When the (010) monoclinic Ag$_{2}$SiTe$_{3}$ surface (space group P2$_{1}$/c, #14) (7.3 Å film) is calculated with optB88-vdW (remark: doubtful: it includes the strain energy of another functional's geometry), the surface energy per unit area is 0.3 J m⁻².